Simulation summary

interstitial O near the interface of amorphous Al2O3 on amorphous InGaZnO4, 1.5 Å into the amorphous InGaZnO4 from interface 2, bonded to 1 In + 2 O at charge +2, bonded to 1 Al + 1 Ga + 1 In + 1 Zn at charge -2
functional: r2SCAN
remark: one site in one model; a metastable level in HSE06; the glass itself may hold the carrier; includes a wider rearrangement of the stack; not converged with the cell's size; its depth differs with its charge; the same calculation in HSE06 missed its lab check
-1/-2 trap level above the valence band edge of amorphous InGaZnO4: 0.47 eV

hydroxylated alpha-Al2O3 (0001) carrying 15.3 × 10¹⁴ bridging OH/cm², band of the skeletal bend at C bonded to three C (2 modes per cell) at the reacting site after the step O-H* + Hf(MeCp)2Me(OMe) → O-Hf(MeCp)2(OMe)* + CH4, 1.4 nm² cell
functional: r2SCAN+rVV10
remark: the product may have lower forms
band composition (share of the assigned motion): 26 %

wurtzite gallium nitride in P63mc, P_N-P_N complex, charge +1, spin 1/2, about Cs symmetry, nucleus: Ga with 4 N at 1.94 to 1.96 Å, 3.3 Å from the atom with the most spin, mean of 2 alike
functional: HSE06
remark: this charge is never the stable one; the isotropic part lacks core polarization
A_iso(⁶⁹Ga): -8.95 MHz
axial hyperfine coupling constant b of ⁶⁹Ga (with A∥ = a + 2b): 0.91 MHz

Si vacancy near the SiO2/4H-SiC(11-20) interface, 6.8 Å into the 4H-SiC from interface 1, at a site bonded to 4 C
functional: r2SCAN
remark: one site in one model; shallow levels aren't counted; the defect moves or rebonds away from this site
stable charge state at the VBM of 4H-SiC: 2 e
thermodynamically stable charge state with the Fermi level at the 4H-SiC CBM: -3 e

zincblende gallium arsenide, H_i-S_As complex, charge 0, C3v symmetry, local vibrational mode: the 4th highest of 4, 2-fold degenerate
functional: r2SCAN
remark: may lie within the host's longitudinal optical band
kinetic energy fraction of the mode localized on a Ga neighbor at 1.61 Å from the defect H: 0.24
fraction of the mode's kinetic energy localized on the defect's S atom: 0.22
modal KE fraction (nearby As, maximum of 3 values): 0.11
fraction of the mode's kinetic energy on a nearby As atom (2nd largest contribution among 3 such atoms): 0.10
modal KE fraction (nearby As, 3rd highest value of 3): 0.10

antiferrodistortive strontium titanate, V_Sr, net spin 1 μB at charge -1 and 0 μB at charge -2
functional: HISS
remark: one charge is never the lowest (negative U); depends on the cell's size; may include a distortion of the host itself; such values missed their lab check
vertical optical emission energy, conduction band to defect, charge -1 before capture: 1.69 eV
vertical valence-band-to-defect transition energy, initial charge -1: 2.37 eV

reaction Mo(C6H6)2(g) + 4 SiH3Cl(g) → MoSi2(s) + C6H6(g) + 2 SiCl2(g) + 3 C2H2(g) + 6 H2(g)
functional: r2SCAN+rVV10//rev-vdW-DF2
remark: this method missed its lab check, putting depositions too far uphill
electronic energy of reaction: 7.49 eV
reaction free energy at 200 °C with each gas at 1 bar: 2.32 eV
reaction free energy at 300 °C with each gas at 1 bar: 1.35 eV
reaction free energy at 400 °C with each gas at 1 bar: 0.38 eV

glassy phosphosilicate network of composition Si32P4O74 with 0.125 P atoms per Si, reaction P=O + H2 → P(H)-OH of one molecule with one P=O bond, at one 1.45 Å bond picked as typical, with the attacked P bonded to O at 1.45, O at 1.57, O at 1.58 and O at 1.58 Å, and the double bond's O to 1 P
functional: transition-state theory on r2SCAN+rVV10
remark: not checked against measurements; the glass is a bond-switching model; may be several orders of magnitude too high; no tunnelling or back reaction
decadic logarithm of the rate coefficient in s⁻¹ for a molecule in the site neighbouring the bond at 25 °C: -26.6
log10 of the rate in s⁻¹, normalized per bond, at the equilibrium gas loading for 1 bar and 25 °C: -30.5

amorphous indium-zinc oxide (1:5 In:Zn), Zn atom (bonded to 4 O; 2.86 Å from the defect) at interstitial H (charge +1; as a hydroxyl; nearest metals Zn at 2.2 Å, Zn at 2.3 Å, Zn at 2.5 Å, Zn at 2.8 Å and Zn at 2.9 Å)
functional: HSE06 on r2SCAN geometries
remark: such values missed their lab check; a learned potential made the glass
⁶⁷Zn quadrupole coupling constant (C_Q): 17.9 MHz

the reaction MoCp(CO)2(NO)* → Mo(CO)2(NO)* + (Cp)* on Mo(111)
functional: r2SCAN+rVV10//rev-vdW-DF2
remark: the same calculation in rev-vdW-DF2 missed its lab check; an adsorbate's ring lies on the surface, and has nearly left its metal; it probably has a faster way to split
activation energy from the adsorbed reactant: 0.84 eV

bare Co(0001), ordered monolayer of the alcohol C12H26O (R-OH → RO* + ½ H2, R = dodecyl), 5.44 molecules per nm², 2 per cell
functional: r2SCAN+rVV10 on rev-vdW-DF2 geometries
remark: not checked against measurements
SAM formation energy per molecule vs the unfunctionalized surface and gas-phase precursor (negative if exothermic): -1.75 eV
work function of the unfunctionalized surface: 5.12 eV

fluorinated rutile SnO2(110) (9.3 F/nm²), reaction Sn* + 4 F* + PMe3(g) → Sn vacancy + SnF4(PMe3)(g) at a top Sn atom (originally bonded to 5 O and 1 F), 1.29 nm² cell
functional: ωB97M-V//r2SCAN+rVV10
remark: not checked against measurements; sensitive to the slab's thickness
energy of the overall reaction per atom removed: 4.57 eV

amorphous In-Zn oxide (In:Zn = 2:1), O atom (bonded to 3 In and 1 Zn; 2.71 Å from the defect) at an O vacancy (charge +2; the missing O was bonded to 2 In and 2 Zn; nearest metals Zn at 2.1 Å, In at 2.4 Å, Zn at 2.5 Å, In at 2.7 Å and In at 3.2 Å)
functional: r2SCAN
remark: not checked against measurements; a learned potential made the glass; without the cell's charged background, about 0.2 eV higher per unit of positive charge; with the core hole its sign may differ
O 1s binding energy shift in the initial-state approximation, relative to the O mean in the pristine film: 0.60 eV
defect-induced initial-state shift in the O 1s binding energy of the same atom: 0.62 eV

NiAl in Pm-3m, randomly placed Nb atoms on Al sites, 6.1 per 100 lattice sites, or 12% of the Al sites, begun with parallel moments, atoms at rest, averaged over directions, two spin channels in parallel
functional: LDA + Kubo-Greenwood on PBEsol geometries
remark: spin mixing could raise it
electrical resistivity in the T → 0 limit: 74.7 μΩ·cm
ρ_res/c (c = defect concentration): 12 μΩ cm per % of sites

Si(100)-(2×1):H,NH2 (one of each per dimer, NH2 at the same end of every dimer in a row), band of the rock of CH3 bonded to Si (mixed with the antisymmetric Si-C stretch of CH3 bonded to Si; the 2nd highest in wavenumber of 3 such; 2 modes per cell) at the reacting site after the step N-H* + SiMe3(NMe2) → N-SiMe3* + HNMe2, 1.2 nm² cell
functional: PBEsol
remark: not checked against measurements; the product may have lower forms
IR intensity per cell with the field normal to the surface: 5.2 km/mol

S on O's site near the interface of amorphous SiO2 on monolayer MoS2, 2.5 Å into the amorphous SiO2 from interface 2, at a site bonded to 2 Si, Fermi level at the VBM of monolayer MoS2, against orthorhombic S8 and O2 molecules
functional: r2SCAN+rVV10
remark: one site in one model; not checked against measurements
formation energy for a defect charge of 0: 3.17 eV

unsupported (010) nanosheet comprising 2 cationic layers of orthorhombic Pca21-Hf0.5Zr0.5O2, polar axis c, Hf and Zr in alternate planes, in-plane lattice relaxed, with areas as cut, bare
functional: one-shot HSE06 on r2SCAN+rVV10 orbitals and geometries
remark: not checked against measurements; the film left that phase as it relaxed, and what it became depends on the search
slab energy in excess of the bulk crystal divided by the total area of both surfaces: 0.628 J m⁻²
relative energy ΔE referenced to monoclinic P21/c bulk: 586.7 meV per cation

molybdenite (molybdenum disulfide) in P63/mmc, W_Mo-C_S complex, 2H polytype, at the measured lattice, charge 0, Cs symmetry, local vibrational mode: the highest of 3, mainly a stretch of W-C
functional: PBEsol
harm. freq.: 642 1/cm

cubic yttrium oxide, N_O-Ge_Y complex, charge +1, C1 symmetry, local vibrational mode: the 2nd highest of 4, mainly a stretch of Ge-N
functional: r2SCAN
vibration angle of the defect's N atom from a ⟨111⟩ direction: 8 deg

Rh(acac)(CO)2(ads) → Rh(CH3C(O)CHC(CH2)O)(CO)2(ads) + H(ads) on Rh(111) at a preadsorbed CO coverage of 7.6 nm⁻², 1.57 nm² cell, acac: acetylacetonate
functional: rev-vdW-DF2
remark: the barrier may be far too high, as the path may not begin at the reactant's lowest pose
C–H distance in the transition state, breaking bond: 1.45 Å
abs(ν_imag) at the TS, rigid slab: 751 1/cm
q_Bader(ads) at the TS: 0.09 e
ZPE(TS) − ZPE(reactant state): -0.14 eV

bilayer of α-In2Se3-type Al2Se3 (fourfold side down) on α-In2Se3-type Al2Se3 (fourfold side up) in AcBbA CbBaC stacking, sites lettered from the bottom, anions in capitals
functional: LDA
remark: not checked against measurements
calculated electronic band gap: 1.40 eV

amorphous In-Ga-Zn oxide (In:Ga:Zn = 5:1:3), O atom (neighbours In at 2.06 Å (which has 4 O), In at 2.21 Å (6 O), In at 2.24 Å (5 O), In at 2.25 Å (6 O); 2.52 Å from the defect) at an O vacancy (charge +2; the missing O was bonded to 3 In and 1 Zn; nearest metals Zn at 2.2 Å, In at 2.4 Å, In at 2.5 Å, In at 2.6 Å and In at 3.0 Å)
functional: r2SCAN ΔSCF
remark: not checked against measurements; a learned potential made the glass; without the cell's charged background, about 0.2 eV higher per unit of positive charge
ΔBE(O 1s) relative to the O mean in the defect-free film: 0.25 eV

bare β-Ga2O3(010), surface Ga atom (bonded to 3 O, and to Cl of the adsorbate; 0.2 Å below the adsorbate-free surface's top heavy atom) beside reacted HCl (split into Cl (on Ga) and H (on O)), coverage 0.73 per nm²
functional: r2SCAN on r2SCAN+rVV10 geometries
remark: the surface is metastable, as it has a lower form; other products may be lower
ground-state partial charge on Ga from Bader analysis: 1.80 e
Bader charge of Ga with the core hole (hole charge included): 2.16 e

interstitial Cl in the Ta(110) subsurface, 1.6 Cl atoms/nm², most stable site 2.15 to 4.3 Å deep
functional: RPBE on rescaled rev-vdW-DF2 geometries
remark: the same calculation in rev-vdW-DF2 missed its lab check on pure metals
reaction energy for HCl(g) → Cl(absorbed) + ½ H2(g) (negative if exothermic): 3.21 eV
E − E(Cl on surface): 5.24 eV